DFT results

With DFT-PBE, we obtain for GeGa₂Te₄ [I-4m2, #119] a density of states within about 0.2 eV of the Fermi level of 0.541 states/eV per atom.